- Mg$_{0.625}$Ni$_{0.375}$S (Fm$\bar{3}$m, No. 225), substitutionally disordered alloy: DFT (r2SCAN) volume 16.4 Å³ per atom